Simulation summary

ordered Mg$_{0.75}$Cd$_{0.25}$Te [#215], H$_{\mathrm{i}}$, alloy with ordered site occupancies; r2SCAN+rVV10; r$_{min}$(H–Te), charge state q = +1: 1.70 Å